Calculated properties

An O atom (of a hydroxyl; neighbours In at 2.22 Å (which has 5 O), In at 2.26 Å (5 O), In at 2.27 Å (6 O); H at 1.002 Å; 1.0 Å from the defect) at interstitial H (charge +1; as a hydroxyl; nearest metals In at 2.5 Å, In at 2.6 Å, In at 2.7 Å, In at 2.8 Å and Zn at 2.9 Å) in amorphous In-Zn oxide (In:Zn = 5:1) (1 eV broadening, energy scale calibrated to ZnO's measured peak) was studied in r²SCAN with a full core hole (remark: not checked against measurements; a learned potential made the glass), where its O K-edge absorption cross section at the 1st of 3 peaks equals 0.69 Mb, its cross section at the 2nd of 3 maxima in the O K-edge NEXAFS equals 1.19 Mb and its σ$_{peak}$ (O K-edge XAS, peak 3 of 3) equals 0.35 Mb.
Sb diffusing by the vacancy mechanism in vanadium aluminum carbide (P6$_3$/mmc) (on Al's site, paired with a vacancy of Al) was studied in optB86b-vdW on r²SCAN geometries (remark: not checked against measurements; activation energies built on it missed their lab check), where its E$_m$ in the (001) plane equals 0.84 eV and its highest saddle-point energy for solute jumps, relative to the most stable solute–vacancy pair equals 0.55 eV.
Within r²SCAN+rVV10, a neutral Te atom on P's site in clean GaP (110) (1.25 nm² cell) (remark: this method missed its lab check; may include the trapping of the dopant's carrier) is found to have a surface segregation energy from the 6th atomic layer, negative if favorable of -1.43 eV, a segregation energy, 6th atomic layer → 2nd atomic layer (negative = favourable) of -0.44 eV, a segregation energy from the 6th to the 3rd atomic layer, negative if favorable of -0.43 eV and a layer-6-to-layer-4 segregation energy, negative values favour segregation of -0.23 eV.
Within r²SCAN with a full core hole, an O atom (neighbours Zn at 2.06 Å (which has 4 O), In at 2.14 Å (6 O), In at 2.20 Å (5 O), In at 2.22 Å (5 O); 2.68 Å from the defect) at an O vacancy (charge +2; the missing O was bonded to 2 In and 2 Zn; nearest metals Zn at 2.2 Å, In at 2.5 Å, Zn at 2.6 Å, In at 2.7 Å and Zn at 3.6 Å) in In-Ga-Zn oxide (amorphous, 3:1:1 metal atomic ratio) (1 eV broadening, energy scale calibrated to ZnO's measured peak) (remark: not checked against measurements; a learned potential made the glass) is found to have an O K-edge absorption cross section at the 1st of 2 peaks of 1.16 Mb and a cross section at the 2nd of 2 maxima in the O K-edge NEXAFS of 0.77 Mb.
A Si vacancy (charge -3; spin moment 1 μB; 3.8 Å into the 4H-SiC from the interface at the C face (000-1) of 4H-SiC; nearest its centre are C at 2.0 Å, C at 2.1 Å and C at 2.1 Å) in a stack of SiO$_2$/4H-SiC stack with (0001) and (000-1) interfaces was studied in PBEsol on HSE06 geometries (remark: atoms' shifts narrowly missed their lab check; one small model of the interface), where its initial-state C 1s BE with the defect minus that without it, for one atom 2.0 Å from the defect center equals -2.61 eV, its defect-induced C 1s XPS binding energy shift in the initial-state approximation for an atom located 2.1 Å from the center of the defect, ranked 3rd of the 3 types there in descending order of value equals -2.64 eV, its defect-induced C 1s core-level binding energy shift (initial-state approximation, single atom at 2.1 Å from the defect centre, 2nd highest in value of 3 groups there) equals -2.54 eV, its defect-induced C 1s BE shift without final-state effects (one atom 2.1 Å from the defect center, maximum signed value of the 3 site types there) equals -1.38 eV, its initial-state Si 2p binding-energy shift caused by the defect, mean over 2 atoms 3.0 Å from the defect's centre, the 3rd highest in value of 3 sorts there equals -1.58 eV and its initial-state Si 2p binding-energy shift caused by the defect, mean over 4 atoms 3.0 Å from the defect's centre, the 2nd highest in value of 3 sorts there equals -1.51 eV.
Within HSE, missing N atom near the interface of a HfO$_2$ film on GaN(0001) (3.5 Å into the GaN from interface 2, the N face, (000-1), of GaN against HfO2, at a site bonded to 4 Ga) (remark: one site in one model; this method missed its lab check) is found to have a one third of the trace of the 69Ga hyperfine tensor A, atom with the most spin, charge state 0 of 1440.4 MHz.
Within r²SCAN+rVV10//rev-vdW-DF2, the reaction HI* → H* + I* on Ir(111) precovered with 1.9 (Cp) per nm² (1.61 nm² cell) (remark: not checked against measurements; the layer rearranges into a lower form than its reference; the layer has a lower arrangement that the search missed) is found to have a ΔE$_{rxn}$ (species adsorbed separately) of -2.17 eV.
The $\mathrm{Cl_{C}}$–$\mathrm{C_{i}}$ complex in 4H-silicon carbide (on the hexagonal site of C, net spin 0 μB at charge +1 and 1 μB at charge 0, in a metastable form at charge +1) was studied in r²SCAN (remark: it has rearranged away from the named sites; such energies were too low in their lab check), where its E$_{em}$ for electron capture at q = +1 (vertical, if radiative) equals 0.31 eV, its E$_{abs}$ for electron photoemission to the conduction band from q = 0 (vertical) equals 1.25 eV, its vertical emission energy for radiative hole capture at charge state 0 equals 1.36 eV and its vertical photoionization energy for hole emission from charge state +1 equals 2.29 eV.
Within HISS, the $\mathrm{Al_{Ge}}$ defect in α-quartz germanium dioxide (P3$_1$21) (net spin 2 μB at charge +1 and 1 μB at charge 0, in a metastable form at charge +1) (remark: such values missed their lab check) is found to have an E$_{em}$ for electron capture at q = +1 (vertical, if radiative) of 4.25 eV and a vertical photoionization energy for hole emission from charge state +1 of 2.66 eV.
Within HSE, a vacancy of Mo beside O on S's site in free-standing monolayer 2H-MoS2 (remark: a charge is only barely stable; such values missed their lab check) is found to have a double acceptor level (-/2-) above E$_v$ of 2.12 eV, a double acceptor level (-/2-) below E$_c$ of 0.10 eV and a (-1/-2) charge transition level relative to the vacuum level of -4.26 eV.
Within HSE, the $\mathrm{Ti_{Al}}$ defect in zinc blende aluminum arsenide (in its lowest form at each charge) (remark: not checked against measurements) is found to have a donor level (+/0) above E$_v$ of 0.65 eV, a shift per unit pressure of the (+1/0) defect level measured from the valence band edge, E$_T$ − E$_V$ of 16 meV/GPa and a pressure derivative of the (+1/0) level depth below the conduction-band minimum of -38 meV/GPa.
Within LAK on r²SCAN geometries, an In atom (neighbours O at 2.12, 2.15, 2.16, 2.18 and 2.23 Å; nearest metal Zn at 3.01 Å; 4.53 Å from the defect) at an O vacancy holding one H (charge 0; as H on metal; the missing O was bonded to 1 In and 2 Zn; nearest metals Zn at 1.6 Å, In at 2.1 Å, Zn at 2.3 Å, In at 2.9 Å and Zn at 3.4 Å) in amorphous In-Zn mixed oxide with a molar In-to-Zn ratio of 1:1 (remark: not checked against measurements; a learned potential made the glass; the isotropic part lacks core polarization; this form is never the stable one in HSE06) is found to have an isotropic ¹¹⁵In HFCC of 71.1 MHz, a principal ¹¹⁵In hyperfine coupling constant of least magnitude of 65.7 MHz, a ¹¹⁵In HFCC (intermediate-magnitude principal component) of 66.2 MHz and a largest-magnitude principal value of the ¹¹⁵In hyperfine tensor of 81.4 MHz.
Within DD-PBE0 on HSE06 geometries, the $\mathrm{Ta_{Hf}}$–$\mathrm{Zr_{Hf}}$ complex in hafnium oxide (Pca2$_1$) (charge 0, spin 1/2, about C1 symmetry, nucleus: O with 3 Hf at 2.03 to 2.14 Å, 3.47 Å from the atom with the most spin) (remark: the electron may be partly the host's own) is found to have a Fermi contact hyperfine coupling a$_{iso}$ of ¹⁷O of -6.20 MHz, an electron–nuclear dipolar coupling constant T for ¹⁷O (A∥ = A$_{iso}$ + 2T) of -0.94 MHz, an eQV_zz/h at the ¹⁷O nucleus of 1.80 MHz and a spin-up minus spin-down electron count in the atom's Voronoi cell of 0.010 electrons.
Within rev-vdW-DF2, bilayer MgI$_2$ in the antiparallel AbC CbA configuration (sites lettered from the bottom, anions in capitals) (remark: not checked against measurements; sensitive to the choice of valence shells) is found to have a stacking energy ΔE$_{stack}$ relative to the AbC AcB registry of 68.65 meV per unit cell and an interlayer spacing d (between the facing atomic planes) of 4.170 angstrom.
a thermal ALD process for MoSi$_2$ with a MoCl$_5$ dose, then a SiH$_3$Cl dose, on Mo/Si-terminated tetragonal MoSi$_2$(110) (doses: 10 Pa for 2 s then 100 Pa for 10 s, with 5 s purges) was studied in a mean-field microkinetic model on RPBE//rev-vdW-DF2 (worse than guessing on published processes) (remark: this model missed its lab check; some by-products' volatility is assumed; etching; that may be false, as this functional puts deposition too far uphill; the amount may depend on the film's assumed reach; etching may be this functional's error), where its net GPC (Mo, 400 °C) equals -0.27 atoms/nm² and its net GPC (Si, 400 °C) equals -0.54 atoms/nm².
an O vacancy with added H near the interface of SiO$_2$ on Si$_{0.75}$Ge$_{0.25}$(001) strained to Si (5.6 Å into the amorphous SiO2 from interface 1) was studied in TASK (remark: one site in one model; one charge is only metastable; the same calculation in HSE06 missed its lab check), where its thermodynamic charge transition level ε(0/-1) referenced to the Si$_{0.75}$Ge$_{0.25}$ valence band maximum equals 1.55 eV.
The $\mathrm{B_{Ga}}$–$\mathrm{v_{Ga}}$ complex in hexagonal gallium nitride (in its lowest form at each charge) was studied in HSE (remark: the spin is unsure; it may have changed its form; not checked against measurements), where its change in defect formation energy at -1.5% volumetric strain under hydrostatic deformation, charge state 0 equals -203 meV, its strain-induced shift in formation energy under -2% in-plane biaxial strain on (001), charge state q = 0 equals -422 meV and its strain-induced shift in formation energy for the lowest-energy defect orientation, uniaxial stress along [100], -1% strain, q = 0 equals -98 meV.
Within ωB97M-V/SMD//B3LYP-D4, the first saddle point along the Zr–O bond-breaking path for Zr(OH)$_3$-OZr(OH)$_3$ (ZrO$_2$ cluster model) + F⁻ in water (2 further explicit waters, etchant at 1 mol/L, a path on which the metal first binds the new group; at this point: Zr-F forms) is found to have a Zr(central)–O(leaving) Wiberg index of 1.02, a q$_{IAO}$(central Zr) of 1.79 e, an IAO atomic charge on the departing O atom of -0.85 e and a WBI(Zr–F, forming) of 0.05.
Within RPBE on rescaled r²SCAN geometries, a free-standing [100] nanowire (d = 0.59 nm) of OsAl (Pm$\bar{3}$m) (6 atoms per repeat, as Al3Os3) (remark: its moments gain little, and may vanish with more k-points) is found to have a density of states at the Fermi level of 1.02 states/(eV atom).
The $\mathrm{Nb_{Mg}}$ defect in ordered Mg$_{0.125}$Zn$_{0.875}$Se (F$\bar{4}$3m) (an ordered alloy) was studied in HSE (remark: less sure for a partly filled d or f shell; the host's gap may be too narrow), where its double donor level (2+/+) above E$_v$ equals 0.56 eV, its double donor level (2+/+) below E$_c$ equals 1.94 eV, its donor level (+/0) above E$_v$ equals 2.39 eV and its donor ionization energy (+/0) equals 0.11 eV.
Within rev-vdW-DF2, atomic Si adsorbed on Si-terminated tetragonal WSi2(112) precovered with 14.5 O per nm² (1.24 nm² cell) (remark: the surface itself rearranges; the layer rearranges into a lower form than its reference; may include a further rebuilding of the surface) is found to have a shortest adsorbate-surface Si-Si bond length of 2.27 angstrom and a minimum bond length from adsorbed-species silicon to surface tungsten of 2.45 angstrom.
Within r²SCAN+rVV10 on r²SCAN geometries, Ir interstitial in a-LaAlO$_3$ (charge 0, mean over cells' lowest sites) (remark: not checked against measurements; a learned potential made the glass) is found to have a solution energy with bulk iridium as the reference state of 3.41 eV and an E$_{sol}$ (ref. free Ir atom) of -4.16 eV.
the insertion reaction W(CH$_3$)$_6$ + SiF$_2$ → W(SiF$_2$CH$_3$)(CH$_3$)$_5$ in the gas phase was studied in transition-state theory with Eckart tunneling on PW6B95-D3(BJ)//ωB97X-D3(BJ) (ωB97X-V for some structures) (remark: the same calculation in ωB97M-V missed its lab check on rates; overstated, as the saddle lies below the reactants; may be far slower at low pressure), where its log₁₀ of the rate coefficient in cm³ molecule⁻¹ s⁻¹ at 100 °C in the high-pressure limit equals -14.5, its log₁₀ of the rate coefficient in cm³ molecule⁻¹ s⁻¹ at 200 °C in the high-pressure limit equals -14.6, its log₁₀ of the rate coefficient in cm³ molecule⁻¹ s⁻¹ at 300 °C in the high-pressure limit equals -14.6 and its log₁₀ of the rate coefficient in cm³ molecule⁻¹ s⁻¹ at 400 °C in the high-pressure limit equals -14.6.
The $\mathrm{v_{Te}}$ defect in zinc blende cadmium telluride (net spin 1 μB at charge +1 and 0 μB at charge 0) was studied in HSE (remark: one charge is never the lowest (negative U)), where its mass-weighted lattice relaxation ΔQ between the +1 and 0 charge states equals 18.52 amu^½ Å and its maximum atomic displacement between charge states +1 and 0 equals 1.42 angstrom.
a free-standing (100) film of 6 cation layers cut from polar orthorhombic (Pca21) HfO2 (polar axis c, 1×2 cell, bare, doped with 1 Mg for Hf and 1 O vacancy per 51 Å² cell, dopants in the outermost cation layer) was studied in one-shot HSE06 on r²SCAN+rVV10 orbitals and geometries (remark: the same calculation in r2SCAN+rVV10 missed its lab check; the doped film is only metastable; the doped film is only metastable with the dopants in the middle; includes a rearrangement of a face with the dopants in the middle), where its dopant segregation energy referenced to the mid-film site, negative when segregation is favored equals -1.303 eV per Mg.
Within HSE, a complex of one oxygen vacancy and 2 hydrogen atoms near the interface of SiO$_2$ on GaN(1$\bar{1}$00) (0.7 Å into the amorphous SiO2 from interface 1) (remark: one site in one model; a metastable level; includes a wider rearrangement of the stack; this method missed its lab check) is found to have a thermodynamic charge transition level ε(+2/+1) referenced to the GaN valence band maximum of 3.00 eV.
Within PBEsol on HSE06 geometries, the $\mathrm{Mo_{In}}$–$\mathrm{Si_{In}}$ complex in bixbyite indium oxide (Ia$\bar{3}$) (charge +2, spin 1, on the In site with 6 O at a mean 2.19 Å and the In site with 6 O at a mean 2.19 Å, about C1 symmetry, nucleus: In with 6 O at 2.15 to 2.37 Å, 3.3 Å from the atom with the most spin) (remark: the isotropic part lacks core polarization) is found to have an A$_{iso}$(¹¹⁵In) of 316 MHz and a ¹¹⁵In anisotropic HF coupling A$_{aniso}$ (A∥ = A$_{iso}$ + 2A_aniso) of 1.23 MHz.
An O atom (bonded to 3 Ga; 3.60 Å from the defect) at interstitial H (charge +1; as a hydroxyl; nearest metals Ga at 2.4 Å, Ga at 2.4 Å, Ga at 2.6 Å, Ga at 2.9 Å and Ga at 2.9 Å) in amorphous Ga-Zn mixed oxide with a molar Ga-to-Zn ratio of 2:1 was studied in r²SCAN (remark: not checked against measurements; a learned potential made the glass; includes a lasting rearrangement of the glass; without the cell's charged background, about 0.2 eV higher per unit of positive charge; with the core hole its sign may differ), where its O 1s XPS binding energy shift (initial-state approximation) referenced to the mean of all O sites in the defect-free film equals 0.15 eV and its O 1s BE shift (initial state only, same atom, defective minus pristine) equals 0.08 eV.
Within HSE, the $\mathrm{Al_{Ti}}$–$\mathrm{F_{O}}$ complex in rutile (titanium dioxide) (charge -1, spin 1/2, about C1 symmetry, nucleus: O with 3 Ti at 1.88 to 2.04 Å, 2.04 Å from the atom with the most spin, mean of 2 alike) is found to have a N$_p$↑ − N$_p$↓ in the atom's PAW sphere of -0.006 electrons.
ruthenium (Fm$\bar{3}$m) (in tension along [221], other stresses relaxed) was studied in r²SCAN (remark: past the first instability in r2SCAN), where its interatomic distance for the most elongated Ru–Ru neighbor pair under 17.5% tensile strain equals 3.147 angstrom.
Within harmonic transition-state theory on RPBE//rev-vdW-DF2, the reaction Rh(CH2CHCHCH2)(Cp)* → Rh(Cp)* + CH2CHCHCH2* on Rh(211) precovered with 11.2 H per nm² (1.78 nm² cell) (remark: may be too fast, as any rise to the separated fragments isn't counted) is found to have a log10(k$_f$/s⁻¹) at 200 °C of 12.7, a log10(k$_f$/s⁻¹) at 300 °C of 12.9, a log10(k$_f$/s⁻¹) at 400 °C of 13.0 and a log10 of the reactive sticking coefficient at 300 °C, neglecting site blocking by the layer of -5.3.
The $\mathrm{N_{S}}$ defect in cubic zinc sulfide (net spin 1 μB at charge +2 and 0 μB at charge +1) was studied in HSE (remark: it has rearranged away from the named sites; from an extrapolated curve; such barriers missed their lab check, and real ones can be far lower), where its Marcus electron-capture barrier, q = +2 equals 1.71 eV and its Marcus activation energy for hole capture by the defect in charge state +1 equals 0.18 eV.